Computed values

Crystal  Symmetry  Theory  Remark  ΔE_f [eV atom⁻¹]
BeHgGe2P4  I-4, tetragonal  PBEsol  -  -0.11
Cd4HgTe5  R3m, rhombohedral  r2SCAN+D3(BJ)  doubtful: it includes the strain energy of another functional's geometry  -0.45
K2AsF5  I4mm  PBEsol  -  -2.48
LaHfAs2  R-3m, rhombohedral  optB88-vdW  -  -1.31